At the HSE06 level, W on Ti's site in rutile TiO2 in P42/mnm (charge 0, spin 1, about Cs symmetry, nucleus: Ti with 6 O at 1.93 to 2.00 Å, 3.56 Å from the atom with the most spin) (remark: hardly checked against measurements for such a metal; the orbital term is left out, and may be large) shows an axial ⁴⁷Ti hyperfine coupling b (A∥ = a + 2b) of -0.17 MHz.
At the r²SCAN level, As_Ga near the Al2O3/As-terminated In0.5Ga0.5As(001) interface (5.4 Å into the In0.5Ga0.5As from interface 2, the lower As-terminated (001) face of In0.5Ga0.5As against Al2O3, at a site bonded to 4 As) (remark: one site in one model; one charge is only metastable; not converged with the cell's size; the same calculation in HSE06 missed its lab check) shows a transition level above valence band of In0.5Ga0.5As (0/-2) of 0.68 eV and a transition level above valence band of In0.5Ga0.5As (-1/-2) of 0.46 eV.
At the BEEF-vdW on rescaled rev-vdW-DF2 geometries level, substitutional Pt at the Zr site 4.6 Å below the Si-terminated ZrSi2(021) surface (axes c < a < b, Pt relaxes off the site) (remark: the same calculation in rev-vdW-DF2 missed its lab check on pure metals) shows a substitution energy (Pt taken from solid Pt, Zr returned to solid Zr) of 2.78 eV.
At the PBEsol on r2SCAN+rVV10 geometries level, an isolated slab with 6 metal-atom layers built from bulk antipolar Pbca Hf0.5Zr0.5O2 in the (001) orientation (indexed on a 10.0 × 5.2 × 5.1 Å cell, Hf and Zr in alternate planes, with 2 × (O replaced by NH) on each face per 53 Å² cell) (remark: not checked against measurements; sensitive to the arrangement of H) shows a magnitude of the difference between its faces' vacuum levels of 0.00 eV.
At the ωB97X-D3(BJ) level, the reactant complex of the gas-phase addition Mo((CH3)3CN)2(N(CH3)2)2 + N2H4 → Mo((CH3)3CNH)((CH3)3CN)(N(CH3)2)2(NH2NH) (singlet) shows a H-N distance (bond that the reaction breaks) of 1.02 Å, a H-N Mayer bond order (bond that the reaction breaks) of 0.96, a Mo-N distance (bond that the reaction forms) of 3.85 Å, a Mo-N Mayer bond order (bond that the reaction forms) of 0.05, a H-N distance (bond that the reaction forms) of 2.54 Å and a H-N Mayer bond order (bond that the reaction forms) of 0.00.
According to rev-vdW-DF2, the band of the C-C stretch of CH3 bonded to C (mixed with the rock of CH3 bonded to C; the highest in wavenumber of 3 such; 3 modes per cell) at the reacting site after the step Hf(NEtMe)4 → Hf(NEtMe)3* + NEtMe* on Si(100)-p(2×2) (clean, buckled dimers) (1.2 nm² cell) (remark: not checked against measurements; the product may have lower forms) has an infrared intensity (per cell, field normal to the surface) of 5.9 km/mol.
At the PBE0-D3(BJ)/SMD//B3LYP-D4 level, the aqueous cleavage of the Si-O bond of Si(CH=CH2)(CH3)2-OSiH3 (a cluster model of a silylated oxide or low-k film) by F⁻ (3 further explicit waters, etchant at 1 mol/L, associative path) (remark: this method missed its lab check; the change with temperature is unreliable) shows a log10 of the Eyring rate per bond in s⁻¹ (80 °C, 1 mol/L of etchant) of -2.6.
According to HISS, Pd on In's site in zinc-blende InP in F-43m (net spin 2 μB at charge -1 and 1 μB at charge -2) (remark: the spin is unsure; such values missed their lab check) has a vertical emission energy if radiative (electron capture at charge -1) of 0.15 eV, a vertical photoionization energy (electron release from charge -2) of 0.50 eV, a vertical emission energy if radiative (hole capture at charge -2) of 1.23 eV and a vertical photoionization energy (hole release from charge -1) of 1.58 eV.
According to ωB97M-V//ωB97X-D3(BJ), the protonolysis reaction Ga(CH3)(OH)2(g) + H2O(g) → Ga(OH)3(g) + CH4(g) has a reaction enthalpy at 298 K of -55.6 kJ/mol, a Gibbs energy of reaction at 100 °C and 1 bar of -45.2 kJ/mol, a Gibbs energy of reaction at 200 °C and 1 bar of -42.7 kJ/mol, a Gibbs energy of reaction at 300 °C and 1 bar of -40.2 kJ/mol and a Gibbs energy of reaction at 400 °C and 1 bar of -37.7 kJ/mol.
According to ωB97M-V/SMD//B3LYP-D4, the earliest intermediate of aqueous HF/H3O⁺ cleavage of the Si-N bond of the silicon nitride cluster Si(NH2)3-NHSiF3 (3 further explicit waters, etchant at 1 mol/L, its parts already together, associative path; at this point: adduct) has a Si-N Wiberg bond order (bond to the leaving group) of 0.68 and a Si-F Wiberg bond order (new bond) of 0.42.
According to r²SCAN, a Ga atom (bonded to 4 O; 3.50 Å from the defect) at interstitial H (charge +1; as a hydroxyl; nearest metals Ga at 2.4 Å, Ga at 2.5 Å, In at 2.7 Å, Ga at 2.9 Å and Ga at 3.0 Å) in a-InGaZnO (In:Ga:Zn = 2:3:1) (remark: not checked against measurements; a learned potential made the glass; without the cell's charged background, about 0.2 eV higher per unit of positive charge; with the core hole its sign may differ) has an initial-state Ga 1s binding-energy shift (relative to its element's mean in the defect-free film) of 0.54 eV and an initial-state Ga 1s binding-energy shift (relative to the same atom without the defect) of 0.00 eV.
At the PBEsol on HSE06 geometries level, a pair made of substitutional N on the O site and substitutional La on the Zr site in monoclinic ZrO2 in #14 (charge +3, spin 1/2, on the O site with 3 Zr at a mean 2.09 Å, about C1 symmetry, nucleus: Zr with 7 O at 2.02 to 2.30 Å and 1 N at 2.58 Å, 2.58 Å from the atom with the most spin) (remark: the isotropic part lacks core polarization) shows an axial ⁹¹Zr hyperfine coupling b (A∥ = a + 2b) of -1.54 MHz.
At the PBEsol at r2SCAN's lattice level, a pair made of substitutional Sr on the Hf site and substitutional C on the O site in ferroelectric orthorhombic HfO2 (charge -2, at a 4-fold site of O, C1 symmetry) shows a bond length C-O (at the defect) of 1.567 Å.
At the DD-r2SCAN level, a pair made of substitutional N on the O site and substitutional N on the O site in Cu2O in #224 (in its lowest form at each charge) (remark: the supercell may bias an open shell's anisotropy; not checked against measurements) shows a slope of the formation energy with tensile biaxial strain in the (001) plane (charge -1, Fermi level at the valence band top, minimum over orientations) of -21 meV/%, a slope of the formation energy with tensile biaxial strain in the (001) plane (charge -1, Fermi level at the valence band top, maximum over orientations) of 20 meV/%, a slope of the formation energy with tensile strain under uniaxial stress along [110] (charge -1, Fermi level at the valence band top, minimum over orientations) of -6 meV/% and a slope of the formation energy with tensile strain under uniaxial stress along [110] (charge -1, Fermi level at the valence band top, maximum over orientations) of 6 meV/%.
According to r²SCAN, vacancy-mediated migration of Ag in IrAl in #221 (on Al's site, paired with a vacancy of Al) has a Bader charge of Ag (at the transition state) of 0.09 e, a magnetic moment of Ag (at the transition state) of 0 μB, a relaxation volume (at the transition state) of 5.8 Å³ and a shortest Ag-Ir distance (at the transition state) of 2.44 Å.
According to r2SCAN+rVV10, a slab model of the monoclinic ZrO2 (001) surface (P21/c, free-standing, 6 cation layers) (2×1 cell, bare, doped with 2 Gd for Zr and 1 O vacancy per 54 Å² cell, dopants in the middle layers) (remark: not checked against measurements; includes the doped film's leaving its phase) has a solution energy (taking up bixbyite Gd2O3 and giving off monoclinic ZrO2) of 0.102 eV per Gd and a magnitude of the change on doping in the vacuum-level step of 0.02 eV.